DFT results

α-GaN, Cu_Ga, charge +1, spin 3/2, about C3v symmetry, nucleus: Ga with 4 N at 1.93 to 1.97 Å, 3.2 Å from the atom with the most spin, mean of 9 alike / PBEsol on HSE06 geometries (remark: the isotropic part lacks core polarization) / ⁶⁹Ga isotropic hyperfine coupling -14.4 MHz / dipolar hyperfine coupling T(⁶⁹Ga) (A∥ = A_iso + 2T) 1.38 MHz
monoclinic Ga2O3, nearest-neighbor Ge_Ga–V_Ga pair, charge -1, spin 1/2, on the Ga site with 4 O at a mean 1.84 Å and the Ga site with 4 O at a mean 1.84 Å, about Cs symmetry, nucleus: Ga with 4 O at 1.83 to 1.87 Å, 4.14 Å from the atom with the most spin, mean of 2 alike / PBEsol on HSE06 geometries (remark: this charge is never the stable one; the isotropic part lacks core polarization) / ⁶⁹Ga isotropic hyperfine coupling -13.4 MHz / dipolar hyperfine coupling T(⁶⁹Ga) (A∥ = A_iso + 2T) 1.00 MHz
monoclinic ZnGaInO4 (space group P2/m), nearest-neighbor Ga_Zn–N_O pair, Ga and Zn ordered in rows, charge +1, spin 1/2, on the O site with 2 Ga and 2 Zn at a mean 2.03 Å, about Cs symmetry, nucleus: Ga with 3 O at 1.86 to 1.91 Å and 1 N at 1.93 Å, part of the defect, 1.93 Å from the atom with the most spin / HSE06 (remark: the isotropic part lacks core polarization) / ⁶⁹Ga isotropic hyperfine coupling -122 MHz / dipolar hyperfine coupling T(⁶⁹Ga) (A∥ = A_iso + 2T) 1.81 MHz